{"formula": "Cs2PdI4", "sg": "#123", "xc": "r2SCAN meta-GGA", "electronic contribution to the dielectric constant from r2SCAN": 3.29}
{"formula": "YbClF", "sg": "#129", "xc": "r2SCAN meta-GGA", "electronic contribution to the dielectric constant from r2SCAN": 3.64}
{"formula": "TlAsF6", "sg": "R-3m", "xc": "r2SCAN meta-GGA", "electronic contribution to the dielectric constant from r2SCAN": 2.33}
{"formula": "Li2AuF5", "sg": "#2", "xc": "r2SCAN meta-GGA", "electronic contribution to the dielectric constant from r2SCAN": 2.45}